First-principles data

- m-hafnium dioxide, O-site H (HO), threefold O site, charge -1, H relaxed off the site, no free-carrier scattering, averaged over directions: PBEsol (partly with r²SCAN force constants) + T-matrix and Boltzmann transport (remark: the same calculation in r2SCAN missed its lab check on dopants that give free carriers; the defect's scattering is probably a little low; the change in the bonds probably reaches beyond the atoms calculated; the host's anharmonic force constants fit less well than usual; rough, as an atom is too loosely held to be harmonic) concentration of defects at which the phonon thermal conductivity at room temperature falls by 10% 3.2e+19 cm^-3, concentration of defects at which the phonon thermal conductivity at room temperature falls by 50% 5.3e+20 cm^-3
- one Ru atom filling a single Ir vacancy 0.6 Å beneath the Si-terminated (011) facet of IrSi, axes b < a < c: r²SCAN+rVV10 on rescaled rev-vdW-DF2 geometries (remark: the same calculation in rev-vdW-DF2 missed its lab check on pure metals) Ru_Ir defect formation energy with chemical potentials from solid Ru and solid Ir 0.61 eV, E_segr from a like site at 3.5 Å depth to this site (negative if exothermic) 0.23 eV
- the gas-phase dissociative electron attachment e⁻ + Hf(MeCp)2Me → Hf(MeCp)Me⁻ + MeCp: ωB97M-V//ωB97X-D3(BJ) (remark: not checked against measurements) thermochemical reaction threshold ΔE(0 K) 4.34 eV
- reaction CH2CHCHCH2* + O* → CH2CHCHCH* + OH* on the Rh(111) surface: harmonic transition-state theory on optB88-vdW//rev-vdW-DF2 (remark: the same calculation in rev-vdW-DF2 missed its lab check on barriers) log10 k_fwd (s⁻¹ per site, unit coverages) at 200 °C -1.5, log10 k_fwd (s⁻¹ per site, unit coverages) at 300 °C 1.1, log10 k_fwd (s⁻¹ per site, unit coverages) at 400 °C 2.9, base-10 logarithm of the per-site reverse rate constant in s⁻¹ at 300 °C and unit coverages 2.8
- nickel–cesium neutral-atom pair in isolation, lowest electronic state found: scalar-relativistic r²SCAN ΔE from the lowest to the next-lowest electronic configuration found at R = 0.3 Å 0.24 eV, ΔE from the lowest to the next-lowest electronic configuration found at R = 0.45 Å 0.51 eV, ΔE from the lowest to the next-lowest electronic configuration found at R = 0.5 Å 0.96 eV, ΔE from the lowest to the next-lowest electronic configuration found at R = 0.6 Å 0.60 eV, ΔE from the lowest to the next-lowest electronic configuration found at R = 0.7 Å 0.08 eV, ΔE from the lowest to the next-lowest electronic configuration found at R = 0.8 Å 0.85 eV
- Bi at the Σ5 (210)[001] symmetric tilt grain boundary in fcc Cu, substituting for Cu 2.6 Å from the boundary plane, one solute atom per 0.86 nm²: DFT-r2SCAN (remark: this method missed its lab check) energy change on moving the solute from a substitutional site in bulk Cu to the segregation site -0.29 eV
- (101) face of alpha-cristobalite SiO2 carrying 4.9 hydroxyls per square nanometre as single silanols, O atom (in Cl3GaHHfO2; bonded to H and Ga; accepting an H bond from O) of the adsorbed product of the step Ga-O-H* + HfCl4 → Ga-O-HfCl3* + HCl (earlier: GaMe3 binds at O-H and loses Me as CH4, then H2O replaces the grafted group's Me with OH, releasing CH4 (twice)), coverage 0.61 per nm²: HSE06 ΔSCF on r²SCAN+rVV10 geometries (remark: its lab check passed, but had no case like this; the product may have lower forms) E_B(O 1s) (adsorbate-free surface E_vac = 0, calibrated to one experimental line) 537.84 eV, O 1s core-level shift with respect to the substrate line -0.11 eV
- polar orthorhombic (Pca21) ZrO2 with Ge on 6.25% of the cation sites, clamped to the polar phase's (111) plane at -2% biaxial strain, in its own lowest orientation, one quasi-random Zr30Ge2O64 cell: r²SCAN+rVV10 ECN of Ge 5.3, average bond length of Ge 1.894 Å, ECN of Zr 6.5, average bond length of Zr 2.122 Å, ECN of O 3.2, average bond length of O 2.102 Å
- gaseous RuBr2(CO), name: dibromo(carbonyl)ruthenium: ωB97X-D3(BJ) ZPVE 0.271 eV, lowest harmonic vibrational frequency 39 cm⁻¹, harmonic wavenumber of the highest-frequency mode 2167 cm⁻¹
- gaseous AlF3(thf)⁻, doublet, rearranged, anion of: trifluoro(tetrahydrofuran)aluminium: ωB97X-D3(BJ) net Hirshfeld charge on the Al atom 0.54 e, Hirshfeld net atomic charge on each fluorine -0.38 e, spin population (Hirshfeld) of the aluminum atom 0.01, Hirshfeld atomic spin population of each F 0.00
- amorphous Al2O3 with 7.2 OH per nm², WCl5 adsorbed on a full inhibitor layer of aniline (bound by aniline + OH* → C6H6N* + H2O; 4.5 per nm²), less one molecule per cell,, 1.11 nm² cell: rev-vdW-DF2//r²SCAN+rVV10 (remark: not checked against measurements; one patch of a glass that a learned potential made; the slab has a lower form) molecular ΔE_ads (negative for binding) -0.56 eV
- an isolated pair of neutral Os and Pb atoms, lowest electronic state found: scalar-relativistic r²SCAN ΔE from the lowest to the next-lowest electronic configuration found at R = 2.4 Å 0.16 eV
- molybdenum–bismuth neutral-atom pair in isolation, lowest electronic state found, head-on collision, by centre-of-mass energy: scalar-relativistic r²SCAN (remark: not checked against measurements; lacks spin-orbit coupling, which matters here) distance of closest approach r_0 at E = 1 eV 2.113 Å, distance of closest approach r_0 at E = 3 eV 2.012 Å, distance of closest approach r_0 at E = 10 eV 1.822 Å, distance of closest approach r_0 at E = 30 eV 1.585 Å, distance of closest approach r_0 at E = 100 eV 1.276 Å
- F-for-O substitution in the TiN(001)/a-HfO2/TiN(001) stack, 8.5 Å from the electrode's outer plane at interface 1, in the amorphous HfO2, at a site bonded to 3 Hf, 8.6×10¹³ per cm²: DFT-r2SCAN (remark: one site in one model) formal charge state of the defect at the electrode's E_F 1 e, Bader electrons gained by the electrode from the defect 0.41, q_B(F), the net Bader charge -0.82 e, minimum bond length at the F atom (F–Hf bond) 2.18 Å
- ZrO2:Ba (Pca2₁, 3.12% cation-site substitution, 1.56% of O sites vacant for charge balance), (111) film at -3% biaxial strain, one quasi-random Zr31BaO63 cell, uniform polarization reversal through the tetragonal structure: HSE06 on r²SCAN+rVV10 geometries (remark: not checked against measurements; the tetragonal structure is distorted; the reversed state isn't stable) energy barrier to the tetragonal phase 10.2 meV per formula unit
- lone Se adatom on free-standing Cairo-pentagonal monolayer PdSe2: dielectric-dependent range-separated hybrid r²SCAN (remark: such values missed their lab check) acceptor level (-/0) above E_v 2.50 eV, acceptor level (-/0) below E_c 0.31 eV, ε(0/-1) vs. vacuum -3.80 eV
- ion-pair production in the gas phase (e + MoSF2 → MoF2⁺ + S⁻ + e): r²SCAN-D4//ωB97X-D3(BJ) (remark: not checked against measurements) thermochemical reaction threshold ΔE(0 K) 11.61 eV
- the reaction Mo(acac)* + O* → Mo* + CH3C(O)2CHC(CH3)O* on Mo(110), acac: acetylacetonate: rev-vdW-DF2 (remark: this method missed its lab check; only an estimate, as no saddle converged) activation energy relative to the separately adsorbed reactants 1.32 eV
- zinc-blende InP (F-43m), Sn on In's site, charge +1, atom: In with 4 P at 2.55 to 2.60 Å, 4.2 Å from the defect: HSE06 ΔSCF on r²SCAN geometries (remark: such values missed their lab check, which had only other elements; one k-point can split like atoms by about 0.3 eV) In 3d core-electron binding energy shift (ΔCEBE) relative to the pristine lattice 0.29 eV
- MgO (Fm-3m), C on O's site, charge +3, spin 1/2, about Cs symmetry, nucleus: O with 6 Mg at 2.07 to 2.15 Å, 2.48 Å from the atom with the most spin: PBEsol on HSE06 geometries (remark: this charge is never the stable one) ¹⁷O isotropic hyperfine coupling constant -22.9 MHz, anisotropic ¹⁷O hyperfine coupling constant b (A∥ = a + 2b) -10.4 MHz, ¹⁷O NQCC 0.58 MHz, Voronoi spin population of the atom 0.065 electrons
- amorphous In-Ga-Zn oxide (In:Ga:Zn = 10:1:1), O atom (bonded to 4 In; 3.61 Å from the defect) at interstitial H (charge -1; as H on metal; nearest metals In at 1.8 Å, In at 1.9 Å, Ga at 3.1 Å, Ga at 3.3 Å and In at 3.3 Å): HSE06 on r²SCAN geometries (remark: such values missed their lab check; a learned potential made the glass; usually not the lowest form at this charge; includes a lasting rearrangement of the glass) ¹⁷O quadrupolar coupling constant C_Q 1.32 MHz
- lithium–ruthenium neutral-atom pair in isolation, lowest electronic state found, spin-unrestricted: scalar-relativistic Hartree-Fock (remark: unlike r2SCAN's) number of unpaired electrons (n_α − n_β) at r = 1.3 Å 3, number of unpaired electrons (n_α − n_β) at r = 1.4 Å 3
- wurtzite GaN alloyed with Y at 33.3% of the cation sites, stress-free, one quasi-random Ga32Y16N48 cell, uniform polarization reversal through the layered hexagonal structure: DFT (LDA) (remark: the same calculation in r2SCAN+rVV10 missed its lab check; real films switch at far lower fields) intrinsic E_c from the steepest slope of the path (forward) 21.7 MV/cm, homogeneous-switching coercive field from the path's steepest slope, backward 22.2 MV/cm
- ring-to-chain isomerization of adsorbed C6 on Ir(111), chain-C6: a chain of bare carbon atoms, ring-C6: a ring of bare carbon atoms: optB88-vdW//rev-vdW-DF2 (remark: not checked against measurements) ΔE of reaction with adsorbates at infinite separation -0.12 eV